DFT results

calcium manganese palladium oxide (CaMnPd₂O₆) (C2/m, monoclinic) / r2SCAN+U / formation energy per atom -1.45 eV/atom